Calculated properties

Experiment gives unstrained GeO2 (rutile, P42/mnm) a band gap of 4.6 eV. According to HSE06, germanium oxide in C2/m, no. 12 (uniaxial strain ∥ [001]: +1%, transverse dimensions constant) has a calculated energy band gap of 5.55 eV.

At the optB88-vdW level, CBrN in Pmmn, no. 59 (-1.6% equibiaxial strain in (010)) shows a calculated energy band gap of 4.97 eV.

At the HSEsol+SOC level, Nb6FeBi2 in P-62m, no. 189 (-3% equibiaxial strain in (11-20)) shows a calculated energy band gap of 0.00 eV.

According to PBEsol, BaMoSe3 in P63/mmc, no. 194 (at 3 GPa) has a calculated energy band gap of 0.00 eV.

According to HSE06+D3(BJ), Zr2Sn3S6Se4 in P3m1, no. 156 has a calculated energy band gap of 1.28 eV.

At the HSE06 level, Na2AgAsS4 in I-4, no. 82 shows a calculated energy band gap of 2.39 eV.

At the HSE06+D3(BJ) level, C7H7ClO4 in P-1, no. 2 (at 1 GPa) (remark: doubtful: the cell isn't fully relaxed) shows a calculated energy band gap of 3.64 eV.

According to WC, CuAlSTe in I212121, no. 24 has a calculated energy band gap of 0.83 eV.

According to HSE06, CaMg2La in Fm-3m, no. 225 has a calculated energy band gap of 0.00 eV.

According to r2SCAN, C14H24Pb2 in C2/m has a calculated energy band gap of 4.60 eV.

According to r2SCAN, Sn3Mg2Se2Te3 in Immm, no. 71 (-1.5% equibiaxial strain in (001)) has a calculated energy band gap of 0.34 eV.

At the PBEsol level, Hf4NbN4 in I4/m, no. 87 (at 10 GPa) shows a calculated energy band gap of 0.00 eV.

According to HSE06, Mg4Au3Sb in I4/mmm, no. 139 has a calculated energy band gap of 0.00 eV.

According to SOGGA, ScRhSnAl4 in P4/mmm (+1% biaxial strain in the (100) plane, other dimensions held) has a calculated energy band gap of 0.00 eV.

According to r2SCANh, ordered In0.5Ga0.5P0.25Sb0.75 in P3m1, no. 156 (-1.6% equibiaxial strain in (0001)) (remark: doubtful) has a calculated energy band gap of 0.16 eV.

At the optPBE-vdW level, Ga4Al2As3Bi3 in P3m1 (+3.6% shear strain between [11-20] and [0001]) shows a calculated energy band gap of 0.00 eV.

According to LDA, CoPt4 in I4/mmm, no. 139 (NM calculation) has a calculated energy band gap of 0.00 eV.

According to HSE06, Mn3Al3SiGe2 in Fmm2 has a calculated energy band gap of 1.92 eV.

At the r2SCAN level, TaTiPt2 in P4/mmm, no. 123 (in the unit cell of TaTiRu2) shows a calculated energy band gap of 0.00 eV.

According to HSE06+D3(BJ), TaSn2S2Se4 in C2/m, no. 12 ([010], [100] shear strain component = +0.75%) has a calculated energy band gap of 0.00 eV.

At the rVV10 level, C7H4NiO2S7 in C2/c (at 1 GPa) shows a calculated energy band gap of 0.51 eV.

According to LAK, Na2AgPS4 in I-4, no. 82 has a calculated energy band gap of 2.43 eV.

According to HSE06, GdAgOSe in P4/nmm, no. 129 has a calculated energy band gap of 1.95 eV.

At the HSE06+D3 level, C2H4S2 in Pna21, no. 33 shows a calculated energy band gap of 3.16 eV.